First-principles data

crystal; system; theory; remark; maximum zone-center phonon frequency (no LO-TO splitting) [cm⁻¹]
SnSSe; nanosheet; MACE-MPA-0 (machine-learned potential); without LO-TO splitting; 329